DFT results

Within hybrid DFT (HSE06), Cu2CdSiTe3S (#8) is found to have a calculated Eg^dir of 1.34 eV and a calculated Eg (with SOC) of 1.20 eV.